Computed values

Zr$_2$PdAl$_3$ (P6$_3$/mmc, #194)
functional: EAM (force field)
remark: doubtful: it relaxed to a cell whose proportions differ from the given one's by over 8%
G$_{VRH}$: 31.07 GPa
E$_{VRH}$: 85.96 GPa
C$_{11}$: 170.6 GPa
C$_{12}$: 104.4 GPa
C$_{13}$: 98.77 GPa
C$_{33}$: 161.0 GPa

CsIBr$_2$ (cesium dibromoiodide) (R$\bar{3}$m, #166), (11$\bar{2}$0) surface plane, 16.1 Å thick film
functional: rev-vdW-DF2
electron affinity: 4.23 eV